{"compound": "OPb₂Se", "space_group": "P4/nmm, tetragonal", "method": "SevenNet-0 (machine-learned potential)", "formation energy from the elements [eV atom⁻¹]": -0.68}
{"compound": "Sn₂TaTe₆ (tin tantalum telluride)", "space_group": "C2/m, monoclinic", "method": "rev-vdW-DF2", "formation energy from the elements [eV atom⁻¹]": -0.17}
{"compound": "Sb2Te3", "space_group": "Fdd2", "method": "DFT-r2SCAN", "remark": "doubtful: it includes the strain energy of another functional's geometry", "formation energy from the elements [eV atom⁻¹]": -0.02, "lab value": "Sb2Te3 (rhombohedral, R-3m): formation enthalpy -56.5 kJ/mol (298 K)"}
{"compound": "V₃CrAl₂C₂ (vanadium chromium aluminum carbide)", "space_group": "P3m1, trigonal", "method": "DFT (LDA)", "remark": "doubtful: it includes the strain energy of another functional's geometry", "formation energy from the elements [eV atom⁻¹]": -0.47}
{"compound": "Ag-Ni-Au compound Ag₂NiAu₉", "space_group": "C2/m, monoclinic", "method": "mBEEF", "remark": "doubtful: it includes the strain energy of another functional's geometry", "formation energy from the elements [eV atom⁻¹]": -0.01}
{"compound": "Rh-Co-Ni-Pt compound RhCoNi₂Pt₂", "space_group": "Cm, monoclinic", "method": "DFT-r2SCAN", "formation energy from the elements [eV atom⁻¹]": -0.03}
{"compound": "Li₂O₆SeSi", "space_group": "R3, rhombohedral", "method": "RPA@r²SCAN", "formation energy from the elements [eV atom⁻¹]": -1.92}
{"compound": "Cd-Cu compound Cd₅Cu", "space_group": "P4/mmm, tetragonal", "method": "DFT-HSE06", "remark": "doubtful: it includes the strain energy of another functional's geometry", "formation energy from the elements [eV atom⁻¹]": 0.05}